Calculated properties

At the PBEsol level, monoclinic TaV2CN2 [Cm] shows a longitudinal wave velocity of the polycrystalline aggregate of 8.013 km/s, a transverse acoustic velocity vT in polycrystalline form of 4.688 km/s and an elastic Debye temperature θD of 733.3 K. According to PET-OMAD-S (machine-learned potential), monoclinic PbCd3Te4 [Cm] (remark: without LO-TO splitting) has a highest optical phonon frequency at Γ of 159 cm⁻¹. At the MACE-MPA-0 (machine-learned potential) level, CdCo2O3 [P3m1] (remark: not the ground state) shows a volume of 13.6 Å³/atom. According to PBEsol, tetragonal SnSi7 [P-4m2] (under biaxial strain of +2.4% in the (001) plane) has a lowest ω_opt(Γ) (< 0 if imaginary) of 74.69 cm⁻¹, a Tr(κL)/3 at 300 K of 36.20 W/(m·K), a lattice thermal conductivity perpendicular to the c axis at 300 K of 44.15 W/(m·K), a κph ∥ c at 300 K of 20.30 W/(m·K) and an average κL at 300 K (isotopically pure) of 38.86 W/(m·K). At the r2SCAN level, chalcopyrite CuAlS2 ((110) in-plane biaxial strain of +3%, no out-of-plane cell relaxation) shows a lowest ω_opt(Γ) (< 0 if imaginary) of 76.23 cm⁻¹. According to PBEsol, hexagonal LuCuSn [P6_3mc] has a ΔHf of -0.59 eV per atom. At the r2SCAN level, α-V2O5 (shear strain of +0.75% between the [010] and [100] directions) (remark: doubtful: two programs disagree under PBEsol) shows a smallest first-neighbour distance of vanadium of 1.573 Å. According to HSE06, orthorhombic Sc3GeSe2 [Immm] (uniaxial [100] strain of +1.5%) has a volume of 20.7 Å³/atom. At the r2SCAN level, monoclinic Cs6B2S5O [Pm] shows a calculated electronic band gap of 2.24 eV. According to MACE-MPA-0 (machine-learned potential), cubic Sn4O [Pm-3m] has a volume of 23.1 Å³/atom. According to HISS, trigonal Sn2GePb5 [P3m1] has a bulk modulus K of 38 GPa. According to PBEsol, orthorhombic Hf2Zr2CN3 [Pmmm] has a volume of 11.8 Å³/atom.